Calculated properties

LAK on r2SCAN geometries run on amorphous In-Ga-Zn-O (In:Ga:Zn = 1:1:2), Zn atom (bonded to 4 O at 1.95 to 2.10 Å), quenched structure 6, no defects (remark: such values missed their lab check; a learned potential made the glass) finished: ⁶⁷Zn quadrupole coupling C_Q (eQV_zz/h) = 24.4 MHz
ωB97M-V/SMD//B3LYP-D4 with no outer waters run on [SrCl(H2O)7]⁺ cation in water, eight-coordinate square antiprism, spin singlet finished: WBO(Sr–Cl) = 0.09, min. Sr–O(aqua) Wiberg bond order (WBO) = 0.04, maximum Sr–OH₂ Wiberg bond index = 0.05
r2SCAN + transition-state theory with r2SCAN vibrations run on Si vacancy on the Si-terminated C49-ZrSi2(021) surface, surface reconstruction not considered (remark: this method missed its lab check on pure metals' adatoms; another, rearranged cut of this plane is lower; this ideal face wouldn't be stable in equilibrium) finished: log₁₀(D_∥ / cm² s⁻¹) of the defect at 300 °C, parallel to [100] = -10.2, log10 of the mass-transfer surface diffusivity δ_s·D_s in cm^3/s along [100] at 100 °C, stoichiometric composition = -27.7, log10 of the mass-transfer surface diffusivity δ_s·D_s in cm^3/s along [100] at 300 °C, stoichiometric composition = -21.5, log10 of the mass-transfer surface diffusivity δ_s·D_s in cm^3/s along [100] at 400 °C, stoichiometric composition = -19.8
PBE0-D3(BJ)//ωB97X-D3(BJ) run on gas-phase dissociative electron attachment e⁻ + Ca(allyl)2 → Ca(allyl) + allyl⁻ (remark: not checked against measurements) finished: thermochemical threshold at 0 K = 2.04 eV